Crystal; Space group; System; Theory; Remark; ΔH_f (E_F = E_VBM + E_g/2) [eV]; Stable charge state q at midgap E_F [e]
2H-WS2; P63/mmc; interstitial Co, with the pure elements as reservoirs; rev-vdW-DF2 with HSE06 band edges; "a lower state may be missing; not checked against measurements"; 1.41; -1